[HSE06] orthorhombic TiW₆Ga (Amm2, No. 38) (remark: doubtful: it includes the strain energy of another functional's geometry): ΔE_f = 0.04 eV per atom
[PET-OMat-S (machine-learned potential)] monoclinic Au₃PSSe₃ (Cm, No. 8): ΔE_f = 0.02 eV per atom
[r2SCAN+rVV10] HfWSe2Te2 (P-6m2): ΔE_f = -0.55 eV per atom
[LDA] trigonal CsPbTlCl₆ (P312, No. 149) (remark: doubtful: it includes the strain energy of another functional's geometry): ΔE_f = -1.29 eV per atom